Calculated properties

* Zn3TeS2 (space group Cmc21, #36): r2SCAN ΔEf -0.81 eV atom⁻¹
* NaMnBi (space group P4/nmm), neutral Bi vacancy, 24-atom cell, from the pure elements: LDA (remark: doubtful: it includes the strain energy of another functional's geometry) ΔEf 2.49 eV
* ordered Sn0.25Ge0.75 (space group Cmcm, #63), (001) slab, 8.3 Å film, hydrogen-capped: HSE06 calculated minimum direct energy gap 1.708 eV
* Sn5Se7 (space group C2/m, #12), Bi_Sn (site 3 of 3), 20% Bi: LAK mean density of states in a window of roughly ±0.4 eV centred on EF 0.278 states/eV per atom
* GaPt2Ti (space group P63/mmc, #194): PBEsol cell volume per atom 15.8 Å3/atom
* Zn2Cd4Se5Te (space group P3m1, #156), neutral Zn_Cd (site 3 of 4), 36-atom cell, from the pure elements: rev-vdW-DF2 (remark: doubtful: it includes the strain energy of another functional's geometry) ΔEf -0.34 eV
* SnPb3Se2Te2 (space group P4mm, #99), Ag_Sn, 1 in 4: r2SCAN+rVV10 ΔE_sub 0.62 eV
* PtCuSb (space group Cmce, #64), (110) slab, 9.8 Å film: optPBE-vdW mean density of states in a window of roughly ±0.2 eV centred on EF 0.438 states/eV per atom
* VNbSi (space group Pnma, #62), (001) slab, 11.8 Å film: r2SCAN mean density of states in a window of roughly ±0.2 eV centred on EF 0.598 states/eV per atom
* NbCrPt6 (space group P4/mmm), neutral Nb vacancy, 32-atom cell: HSE06 (remark: doubtful) cell spin magnetic moment 14.33 μ_B
* ZnNi8Ir2 (space group C2/m, #12), (001) slab, 10.9 Å film: HSE06 (remark: doubtful: it includes the strain energy of another functional's geometry) surface formation energy 0.84 J/m2
* CrPbCs2Cl6 (space group I4/m, #87), Sb_Pb, 1 in 4: AM05 (remark: doubtful: it includes the strain energy of another functional's geometry) ΔE_sub 1.64 eV